Calculated properties

crystal & space group & case & functional & κ$_{C}$/(κ$_{P}$ + κ$_{C}$) at room temperature (phonon BTE, HSE06, mass substitution on one element) [%] & four-phonon scattering fraction for heat-carrying phonons at room temperature (BTE, HSE06, one element's mass changed) [%] & 50% heat accumulation mean free path Λ$_{50}$ at room temperature from the Boltzmann transport equation (HSE06, mass substitution on one element) [nm] & HSE06 phonon BTE thermal conductivity in the a direction at room temperature with a modified mass for one atomic species [W m⁻¹ K⁻¹] & b-axis lattice thermal conductivity κ$_{lat}$ at room temperature with mass substitution on one element (HSE06, phonon BTE) [W m⁻¹ K⁻¹] & κ$_{ph}$ parallel to c at room temperature from the Peierls–Boltzmann equation at the HSE06 level, with one element assigned a different mass [W m⁻¹ K⁻¹] \\
\hline
chalcopyrite NaPN$_{2}$ & - & temperature: 300, mass of: Na, mass: 6.9 & Boltzmann equation in the hybrid HSE06, with Na's mass set to 6.9 & 1.50 & 9.6 & 68.4 & 29.60 & 29.60 & 24.20 \\
MoSiN$_{4}$ & R3m & temperature: 300, grain: 20, mass of: Si, mass: 88.9 & Boltzmann equation in the hybrid HSE06, with Si's mass set to 88.9 & 0.07 & 1.3 & 344.2 & 116.73 & 116.73 & 133.30 \\
CuAlSi$_{2}$As$_{4}$ & I-4 & temperature: 300, mass of: Cu, mass: 27.0 & Boltzmann equation in the hybrid HSE06, with Cu's mass set to 27 & 0.15 & 11.6 & 589.4 & 51.98 & 51.98 & 47.11 \\
antifluorite Li2Te & Fm-3m & temperature: 300, grain: 20, mass of: Te, mass: 32.1 & Boltzmann equation in the hybrid HSE06, with Te's mass set to 32.1 & 1.80 & 9.4 & 27.5 & 8.71 & 8.71 & 8.71 \\
calcite-type GaBO3 & R-3c & temperature: 300, mass of: Ga, mass: 27.0 & Boltzmann equation in the hybrid HSE06, with Ga's mass set to 27 & 2.02 & 4.1 & 25.5 & 25.77 & 25.77 & 26.21 \\
Pt2Ga2O7 & C2/m & temperature: 300, mass of: Pt, mass: 118.7 & Boltzmann equation in the hybrid HSE06, with Pt's mass set to 118.7 & 1.80 & 4.2 & 65.2 & 8.04 & 35.10 & 8.15 \\
InAl$_{3}$N$_{4}$ & P-43m & temperature: 300, mass of: In, mass: 200.0 & Boltzmann equation in the hybrid HSE06, with In's mass set to 200 & 1.00 & 3.0 & 409.7 & 95.14 & 95.14 & 95.14 \\
chalcopyrite-type CuPN$_{2}$ & - & temperature: 300, mass of: Cu, mass: 6.9 & Boltzmann equation in the hybrid HSE06, with Cu's mass set to 6.9 & 0.99 & 7.9 & 86.1 & 33.35 & 33.35 & 47.02 \\
Li$_{2}$BaGa$_{2}$O$_{2}$N$_{2}$ & P4$_{2}$/m & temperature: 300, mass of: Li, mass: 23.0 & Boltzmann equation in the hybrid HSE06, with Li's mass set to 23 & 8.00 & 8.0 & 20.5 & 2.87 & 2.87 & 7.03 \\
RhSbO4 & I41md & temperature: 300, mass of: Rh, mass: 45.3 & Boltzmann equation in the hybrid HSE06, with Rh's mass set to 45.3 & 1.25 & 8.6 & 131.7 & 32.32 & 32.32 & 44.18 \\
CuBe$_{2}$AlTe$_{4}$ & I-4 & temperature: 300, mass of: Te, mass: 79.0 & Boltzmann equation in the hybrid HSE06, with Te's mass set to 79 & 0.49 & 9.5 & 237.8 & 15.38 & 15.38 & 14.34 \\
YScO$_{2}$Se & P3m1 & temperature: 300, mass of: Sc, mass: 88.9 & Boltzmann equation in the hybrid HSE06, with Sc's mass set to 88.9 & 3.15 & 7.8 & 25.6 & 6.22 & 6.22 & 6.22 \\